First-principles data

Formula; Space group; Theory; Bulk modulus K [GPa]
K2PbSnBi2; #156; PET-OMat-S (machine-learned potential); 18
BaSrCa2P2O; #107; MACE-MPA-0 (machine-learned potential); 54
MgLaAg2; R-3m; PET-OMAD-S (machine-learned potential); 52
La4Y2O9; #164; MACE-MPA-0 (machine-learned potential); 114